Simulation summary

SbEt3 adsorbed on bare Cu(111), adsorbed as the whole molecule, 0.67 per square nanometre by vdW-DF2 => d$_{min}$(Sb_ads-Cu_surf) 2.69 Å